According to MACE-MPA-0 (machine-learned potential), MgZnS$_2$ in R3m has an E$_f$ of -1.10 eV/atom.
At the r2SCAN level, Li$_3$TaO$_4$ in Pmn2$_1$ (remark: doubtful: it includes the strain energy of another functional's geometry) shows an E$_f$ of -2.71 eV/atom.
At the SevenNet-0 (machine-learned potential) level, PbSnHfTiO$_6$ in F$\bar{4}$3m shows an E$_f$ of -2.39 eV/atom.
At the vdW-DF-C09 level, RuNbO$_4$ in Cmmm (remark: doubtful: it includes the strain energy of another functional's geometry) shows an E$_f$ of -2.04 eV/atom.
At the PBEsol level, Cr$_2$CN in R$\bar{3}$m (spin-polarized, FM) shows an E$_f$ of -0.19 eV/atom.
At the MACE-MPA-0+D3(BJ) (machine-learned potential) level, K2Hg2BiSb in P-6m2 (remark: doubtful: it relaxed to a cell whose proportions differ from the given one's by over 8%) shows an E$_f$ of -0.31 eV/atom.
At the PBEsol level, RuCo$_2$TiSi$_8$ in Pmmm shows an E$_f$ of -0.46 eV/atom.
According to LDA, Hf$_2$TiS$_6$ in P$\bar{3}$m1 (remark: doubtful: it includes the strain energy of another functional's geometry) has an E$_f$ of -1.60 eV/atom.
According to PBE, Bi$_3$AlO$_6$ in Cm has an E$_f$ of -1.52 eV/atom.
According to r2SCAN, ZrVC$_2$ in P4/mmm has an E$_f$ of -0.59 eV/atom.
At the PBEsol level, Li2TaNbO6 in R-3 shows an E$_f$ of -2.72 eV/atom.
At the rVV10 level, WV$_3$S$_4$Te$_4$ in P3m1 shows an E$_f$ of -0.50 eV/atom.
At the rev-vdW-DF2 level, HfVS$_3$Se in P3m1 shows an E$_f$ of -1.19 eV/atom.
According to PET-OMAD-S (machine-learned potential), GeSi$_4$C in P3m1 has an E$_f$ of 0.28 eV/atom.
At the PET-OMat-S (machine-learned potential) level, CrCo$_3$Si$_4$ in R3 shows an E$_f$ of -0.47 eV/atom.
At the RPBE level, PdNi3Ge2Si2 in Pm (remark: doubtful: it includes the strain energy of another functional's geometry) shows an E$_f$ of -0.35 eV/atom.
According to PET-OMAD-S (machine-learned potential), In$_2$AlP$_3$ in I$\bar{4}$m2 has an E$_f$ of -0.31 eV/atom.
At the PBE level, Hf$_4$IrNi in F$\bar{4}$3m shows an E$_f$ of -0.56 eV/atom.
At the PBEsol level, CuZnO$_2$ in R$\bar{3}$m shows an E$_f$ of -0.88 eV/atom.
At the PBEsol level, HfTaSi2 in Cmmm (remark: doubtful: it includes the strain energy of another functional's geometry) shows an E$_f$ of -0.39 eV/atom.
According to PBE, WTi3O8 in Cmmm has an E$_f$ of -2.73 eV/atom.
According to PBEsol, SnGeC$_{12}$ in R3m has an E$_f$ of 0.84 eV/atom.
At the PBE+U level, GdTbP$_2$O$_8$ in I$\bar{4}$m2 shows an E$_f$ of -3.49 eV/atom.
According to r2SCAN, TiO$_2$ in I4/m (remark: doubtful: it includes the strain energy of another functional's geometry) has an E$_f$ of -3.29 eV/atom. In experiments on TiO2 (phase not stated), the formation enthalpy is -944.7 kJ/mol (298 K).